Calculated properties

With BEEF-vdW, we obtain for In3GaAl3N7 (space group Cm) (remark: doubtful: it includes the strain energy of another functional's geometry) an energy of mixing from In4Al3N7 and Ga4Al3N7 in the Imm2 structure of 17.91 meV/atom.